First-principles data

| Crystal | Symmetry | System | Method | Remark | Result |
|---|---|---|---|---|---|
| kesterite CNTSe | - | Ga_Sn, 1 of 4 replaced | r2SCAN | - | density of states within about 0.4 eV of the Fermi level 0.641 states/eV per atom |
| monoclinic S2Se2SnV | Pm, monoclinic | - | LDA | - | density of states within about 0.2 eV of the Fermi level 0.530 states/eV per atom; spin polarisation near the Fermi level 21.64 %; largest spin moment on one atom 0.488 μB |
| monoclinic P2S6TiV | C2, monoclinic | isolated sheet, N = 2 layers | PBE+D3(BJ) | doubtful | density of states within about 0.2 eV of the Fermi level 0.289 states/eV per atom; spin polarisation near the Fermi level -99.59 %; largest spin moment on one atom 1.901 μB |
| W2Ni3Si | P63/mmc | (10-10) surface, 12.3 Å film | PBEsol | doubtful: it includes the strain energy of another functional's geometry | surface energy 3.49 J/m2 |
| SnSi3CGe3 | R3m | neutral Ge vacancy, 32-atom cell | PBE | - | mean outward shift of the defect site's first shell of neighbours -0.379 Å; largest shift of a host atom 0.948 Å |
| FeCl2 | R-3m | sheet, 1 layer | PBE | - | density of states within about 0.2 eV of the Fermi level 0.846 states/eV per atom; spin polarisation near the Fermi level -100 %; largest spin moment on one atom 3.410 μB |
| hexagonal ordered W0.5Mo0.5Se2 | P-6m2, hexagonal | Sb_Mo, -1.6% (0001) epitaxial strain, dopant fraction 1/4 | PBE+D3(BJ) | - | substitution energy 5.16 eV |
| hexagonal ordered InTe0.5Se0.5 | P63mc, hexagonal | isolated sheet, N = 3 layers | r2SCAN+D3(BJ) | - | mean distance to the nearest neighbour 2.741 Å; height between the outermost atoms 22.87 Å; mean spacing of the layers 8.723 Å |
| tetragonal CSi3 | P-4m2, tetragonal | neutral V_Si (next to 4 Si), 32-atom host supercell, Si-rich regime | PET-OMat-S (machine-learned potential) | - | formation energy -0.53 eV |
| orthorhombic ordered SnS1.5Te0.5(110) slab | Imm2, orthorhombic | 10.9 Å thin film | PBE | - | electron affinity 5.37 eV |
| AlVC2 | P3m1 | - | PBE | - | formation energy 0.13 eV/atom |
| monoclinic ordered Si2.5Ge1.5C | Cm, monoclinic | - | optB88-vdW | - | density of states within about 0.4 eV of the Fermi level 0.180 states/eV per atom |
| β-GaS | P63/mmc | - | GLLB-SC | - | mean electron effective mass 0.57 m_e |
| orthorhombic YTlBr4 (yttrium thallium bromide) | Cmmm, orthorhombic | (010) facet, 10.5 Å thin film | PBEsol | - | electron affinity 3.58 eV |
| rhombohedral Pb4SnSe5 (lead tin selenide) | R-3m, rhombohedral | (11-20) facet, 4.3 Å thin film | BLYP | doubtful: it includes the strain energy of another functional's geometry | surface energy 0.03 J/m2 |
| monoclinic AlAs4B4Sb | Cm, monoclinic | - | PET-OMAD-S (machine-learned potential) | - | bulk modulus 107 GPa |